Simulation summary

Formula & Space group & Case & Theory & Remark & Result & expt. \\
\hline
wolframite-type MgMoO₄(110) slab & #13 & film thickness 7.2 Å & TASK & - & electron affinity (EA) 4.1 eV & - \\
Hf7 Ta1 & #229 & - & r²SCAN & doubtful: the cell is unstable against strain in DFT & C11 86.88 GPa; C12 122.8 GPa; C44 54.77 GPa & - \\
Ti2Fe2Rh2GaAl & P-4m2 & Sc substituting for Ti (site 2 of 2), 1 in 8 & r²SCAN & - & cell parameter a 4.205 Å; cell length c 5.943 Å; ⟨d⟩ from the doped site to its 8 NNs 2.616 Å; change in average atomic volume 1.011 % & - \\
UTl3 & Pm-3m & - & GGA-PBEsol & - & cell parameter a 4.656 Å & a = 4.688 Å (AuCu3 type) \\